First-principles data

Task: estimate the r²SCAN-D4/SMD//B3LYP-D4 result for the aqueous reaction of HF<sub>2</sub>⁻ and NH<sub>4</sub>⁺ with Si(OH)<sub>3</sub>-NHSiH<sub>3</sub> (a model cluster for Si3N4) that breaks the Si–N bond (3 further explicit waters, etchant at 1 mol/L, its parts already together, associative path) (remark: this method missed its lab check).
Answer: Gibbs energy of the reactant complex relative to the separated reactants (25 °C) 1.4 kJ/mol, Gibbs energy of the first transition state relative to the separated reactants (Si-F forms, 25 °C) 47.1 kJ/mol, Gibbs energy of the first intermediate relative to the separated reactants (adduct, 25 °C) 22.7 kJ/mol, Gibbs energy of the second transition state relative to the separated reactants (H transfer, 25 °C) 30.1 kJ/mol, Gibbs energy of the second intermediate relative to the separated reactants (adduct, 25 °C) -5.5 kJ/mol and Gibbs energy of the product complex relative to the separated reactants (25 °C) -36.9 kJ/mol

Task: estimate the r²SCAN + T-matrix and Boltzmann transport result for a platinum atom occupying an aluminum lattice site (Pt<sub>Al</sub>) in wurtzite AlN (neutral, 3 unpaired electrons, 1e20 defects/cm³) (remark: this method missed its lab check; leaves out scattering by the defect's spin or reorientation).
Answer: mean phonon-defect scattering rate from the force-constant change alone (2 THz) 0.36 ns⁻¹, mean phonon-defect scattering rate from the force-constant change alone (3 THz) 2.5 ns⁻¹, mean phonon-defect scattering rate from the force-constant change alone (4 THz) 16 ns⁻¹, mean phonon-defect scattering rate from the force-constant change alone (6 THz) 170 ns⁻¹, mean phonon-defect scattering rate from the force-constant change alone (8 THz) 92 ns⁻¹ and mean phonon-defect scattering rate from the force-constant change alone (12 THz) 83 ns⁻¹